Calculations on C18H12N4 (P-1, #2) (at 1.5 GPa) with PBEsol+D3 yield a theoretical Eg of 1.33 eV.